compound  system  functional  remark  result
freestanding (101)-oriented Hf₀.₅Zr₀.₅O₂ thin film 8 cation layers thick, cut from the ferroelectric orthorhombic Pca2_1 phase  polar axis c, Hf and Zr in alternate planes, at +3% biaxial strain, bare  r2SCAN+rVV10  not checked against measurements; it may have no barrier to the lower form; only metastable  average bond length d_avg of O coordinated to 2 metal atoms at the surface with negative polarization charge 1.98 Å; average Bader charge of 2-fold cation-coordinated oxygen at the negatively polarized surface -1.24 e; average bond length d_avg of O coordinated to 3 metal atoms at the surface with negative polarization charge 2.17 Å; average Bader charge of 3-fold cation-coordinated oxygen at the negatively polarized surface -1.34 e
freestanding (010)-oriented monoclinic ZrO₂ (P21/c) thin film with a thickness of 6 cation layers  with 1 H2O taken up on each face per 27 Å² cell  r2SCAN+rVV10  not checked against measurements; sensitive to the arrangement of H  mean bond length of oxygen with 2 cation neighbours on the face of lower vacuum level E_vac 2.04 Å; average Bader charge of O bonded to 2 cations at the surface with the lower vacuum level -1.27 e; mean bond length of oxygen with 3 cation neighbours on the face of lower vacuum level E_vac 2.14 Å; average Bader charge of O bonded to 3 cations at the surface with the lower vacuum level -1.32 e; avg. bond length of OH bound to 2 cations (lower-E_vac face) 2.17 Å; mean QTAIM charge of OH bonded to 2 cations at the surface with the lower vacuum energy level -0.69 e